RuMo [Pm-3m] by r2SCAN meta-GGA (remark: doubtful: the cell is unstable against strain in DFT) => C11 215.2 GPa, C12 297.4 GPa, C44 109.6 GPa
SnFe2Zr [Fm-3m], in the ZrRu2Sn lattice by r2SCAN meta-GGA (remark: doubtful: the cells may be in different spin or electronic states, so their differences needn't come from the stated change) => C11 51.84 GPa, C12 148.4 GPa, C44 85.64 GPa
SnLa [Pm-3m] by GGA-PBEsol (remark: doubtful: the cell is unstable against strain in DFT) => C11 -5.46 GPa, C12 86.59 GPa, C44 -8.63 GPa
NbCdF6 [Fm-3m], in the PbNbF6 lattice by PET-MAD-S 1.6 (machine-learned potential) => C11 12.47 GPa, C12 -2.67 GPa, C44 -2.50 GPa